First-principles data

At the PW6B95-D3(BJ)//ωB97X-D3(BJ) level, the gas-phase ligand exchange MoO2Br2 + BH3 → MoH(O)2Br + BH2Br (remark: not checked against measurements) shows an enthalpy of reaction at 298 K of 45.9 kJ/mol.

According to r2SCAN, an O atom (bonded to 3 In; 3.68 Å from the defect) at interstitial H (charge +1; as a hydroxyl; nearest metals Ga at 2.5 Å, In at 2.6 Å, In at 2.6 Å, Zn at 2.8 Å and In at 2.9 Å) in amorphous mixed oxide of indium, gallium and zinc in the atomic proportions 2:1:1 (remark: not checked against measurements; a learned potential made the glass; without the cell's charged background, about 0.2 eV higher per unit of positive charge; with the core hole its sign may differ) has an O 1s binding energy shift without final-state effects, relative to the O average in the defect-free film of -0.34 eV and an initial-state ΔBE(O 1s) vs. the same atom without the defect of -0.08 eV.

According to scalar-relativistic r2SCAN, the helium–xenon neutral-atom pair in isolation (CM-frame energies, classical scattering off the repulsive wall of the lowest electronic state found) (remark: this method missed its lab check on noble gases' repulsion below 80 eV) has a σm at 100 eV of 2.05 Å², a σm at 300 eV of 1.00 Å², a σm at 1000 eV of 0.388 Å² and a σm at 3000 eV of 0.144 Å².

At the r2SCAN+rVV10 level, single In adatom on a defect-free, free-standing h-BN monolayer (remark: not checked against measurements) shows a through-plane migration barrier across the sheet from the landing site of 9.01 eV.

At the B3LYP-D4/C-PCM with 12 explicit outer waters level, [Ni(CH₄N₂O)(H₂O)₅]2+ (solvent: water) (octahedral, triplet, ligand bound by 1 carbonyl O; ligand, in any protonation state: urea) (remark: a structure keeps a stray imaginary mode) shows a mean bond length from Ni to the ligand's carbonyl O of 2.102 Å, an average Ni–OH₂ bond length of 2.107 Å, a H-bond count with outer waters (solute as donor) of 10 and a nHB accepted from outer-shell waters of 6.

According to r2SCAN, a Si vacancy near the interface of SiO2 on Si(001) (model 3) (0.6 Å into the Si from interface 2, at a site bonded to 2 O + 2 Si) (remark: one site in one model; shallow levels aren't counted; includes a wider rearrangement of the stack) has a Fermi-level-independent charge state within the band gap of Si of 0.00 e.

At the CCSD(T)//PBE0-D3(BJ) level, the gas-phase reaction SnCl3(hmds) → SnCl3 + hmds (hmds: bis(trimethylsilyl)amido) (remark: not checked against measurements) shows an enthalpy of bond dissociation at 298 K of 341.2 kJ/mol.

At the PBEsol level, brookite-type TiO₂ with 1 Sr on the Ti sublattice and 1 vacancy on the O sublattice per 8 formula units (most stable arrangement identified, cell fully relaxed at 0 GPa) (remark: the same calculation in r2SCAN+rVV10 missed its lab check; the brookite cell is partly reconstructed; these methods wrongly put other TiO2 phases below rutile; the brookite cell's phonons weren't tested) shows a total energy with respect to the rutile phase of -45.1 meV per formula unit.

At the TASK on r2SCAN geometries level, Br-doped SnO₂ (P42/mnm, 3.12% of O sites substituted, 1.7×10²¹ cm⁻³) (periodic array of neutral dopants, at the undoped r2SCAN lattice, site symmetry m, no spin-orbit coupling) (remark: not checked against measurements; another form is close in energy, and other methods may prefer it) shows a M_rms·V_cell for dopant scattering of electrons (q = 0.82 Å⁻¹, states 1.90 eV from Ec) of 41 eV Å³.

According to PBEsol + Boltzmann transport with a constant mean free path, A15 Mo₃Os (geometry optimized at the r²SCAN level) (remark: the same calculation in r2SCAN missed its lab check; the mean Hall coefficient's sign depends on the scattering that is assumed) has an ordinary Hall coefficient for ωcτ ≪ 1 at 295 K (RH < 0 for electrons) of -0.440 ×10⁻¹⁰ m³/C.

According to rev-vdW-DF2, an ordered monolayer of the phosphonic acid C8H19O3P (R-PO(OH)2 → RPO3* + H2, R = octyl) on (0001) face of bare ruthenium (1-molecule cell, 3.97 molecules/nm²) (remark: this kind of calculation missed its lab check) has a ML thickness (top atom of uncoated substrate to top atom of film, leaving out H) of 10.4 Å.

At the r2SCAN+rVV10 level, ZnEt2 adsorbed on chlorinated rutile TiO2(110), with 2.6 terminal Cl and 2.6 bridging Cl per nm² (coverage 0.87 per nm², reacted: split into Zn (on Cl and O) and C4H10 (unbound), 2 Zn-C bonds opened and 1 C-C bond formed) (remark: not checked against measurements; electrons probably enter the slab's conduction band, so it's sensitive to the cell and method; depends on the slab's thickness; other products may be lower) shows an adsorption energy of the reacted state relative to the gas-phase molecule (negative if exothermic) of -3.07 eV.